{"compound": "negative-ion formation pathway Cu(O2CH) + e⁻ → O2CH⁻ + Cu in the gas phase", "method": "ωB97M-V//ωB97X-D3(BJ)", "remark": "not checked against measurements", "thermochemical reaction threshold ΔE(0 K) [eV]": 0.19}
{"compound": "gas-phase dissociative ionization e⁻ + SiMe3(OtBu) → SiMe3⁺ + OtBu + 2 e⁻", "method": "ωB97M-V//ωB97X-D3(BJ)", "remark": "not checked against measurements", "thermochemical reaction threshold ΔE(0 K) [eV]": 11.18}
{"compound": "Cl⁺ fragment ion production via e⁻ + SiHFClBr → SiHFBr + Cl⁺ + 2e⁻ in the gas phase", "method": "ωB97M-V//ωB97X-D3(BJ)", "remark": "not checked against measurements", "thermochemical reaction threshold ΔE(0 K) [eV]": 17.86}
{"compound": "gas-phase dissociative electron attachment e⁻ + W(iPr)Cl5 → W(iPr)Cl4 + Cl⁻", "method": "r2SCAN-D4//ωB97X-D3(BJ)", "remark": "not checked against measurements", "thermochemical reaction threshold ΔE(0 K) [eV]": -1.41}
{"compound": "gas-phase dissociative electron attachment e⁻ + Ga(O)Me → GaO + CH3⁻", "method": "B2GP-PLYP-D3(BJ)//ωB97X-D3(BJ)", "remark": "not checked against measurements", "thermochemical reaction threshold ΔE(0 K) [eV]": 3.16}
{"compound": "gas-phase ion-pair formation e⁻ + AlMe2(NH2) → AlMe2⁺ + NH2⁻ + e⁻", "method": "CCSD(T)//ωB97X-D3(BJ)", "remark": "not checked against measurements", "thermochemical reaction threshold ΔE(0 K) [eV]": 10.16}
{"compound": "gas-phase ion-pair dissociation e⁻ + SiClI3 → SiI3⁺ + Cl⁻ + e⁻", "method": "ωB97M-V//ωB97X-D3(BJ)", "remark": "not checked against measurements", "thermochemical reaction threshold ΔE(0 K) [eV]": 7.99}
{"compound": "gas-phase dissociative ionization e⁻ + Mo(Me-amd) → Mo⁺ + Me-amd + 2 e⁻", "system": "Me-amd: N,N'-dimethylacetamidinato", "method": "CCSD(T)//ωB97X-D3(BJ)", "remark": "not checked against measurements", "thermochemical reaction threshold ΔE(0 K) [eV]": 9.84}
{"compound": "gas-phase ion-pair formation e⁻ + ZnEt(nBu) → ZnEt⁻ + nBu⁺ (rearranged) + e⁻", "method": "PBE0-D3(BJ)//ωB97X-D3(BJ)", "remark": "not checked against measurements", "thermochemical reaction threshold ΔE(0 K) [eV]": 9.06}
{"compound": "the gas-phase dissociative electron attachment e⁻ + LaCl2(NMe2) → LaCl(NMe2)⁻ + Cl", "method": "B2GP-PLYP-D3(BJ)//ωB97X-D3(BJ)", "remark": "not checked against measurements", "thermochemical reaction threshold ΔE(0 K) [eV]": 4.50}
{"compound": "dissociative electron attachment to gas-phase RuCl2(CO)4 yielding Cl⁻ and RuCl(CO)4", "method": "B2GP-PLYP-D3(BJ)//ωB97X-D3(BJ)", "remark": "not checked against measurements", "thermochemical reaction threshold ΔE(0 K) [eV]": -0.45}
{"compound": "F⁺ fragment ion production via e⁻ + ReO2F2 → ReO2F + F⁺ + 2e⁻ in the gas phase", "method": "r2SCAN-D4//ωB97X-D3(BJ)", "remark": "not checked against measurements", "thermochemical reaction threshold ΔE(0 K) [eV]": 22.05}